DFT results

At the r2SCAN+rVV10 level, the reaction P=O + H2 → P(H)-OH of one molecule with one P=O bond in BPSG oxide with atomic ratios B/Si = 3/14 and P/Si = 2/14 (simulation cell Si<sub>28</sub>B<sub>6</sub>P<sub>4</sub>O<sub>75</sub>) (at one 1.45 Å bond picked as typical, with the attacked P bonded to O at 1.45, O at 1.56, O at 1.56 and O at 1.58 Å, and the double bond's O to 1 P, with the molecule beside it, before it reacts) (remark: the glass is a bond-switching model) shows a Bader charge on the attacked P atom of 3.78 e, an AIM charge on the O of the double bond of -1.46 e, a net Bader charge on the reacting molecule's attacking H of -0.02 e and a transferred-H Bader charge of 0.01 e.